DFT results

Calculations on monoclinic Mg2La2Au2Si3Ge [C2] with r2SCAN yield a mean distance from the Au site to its 8 nearest neighbours of 2.847 Å.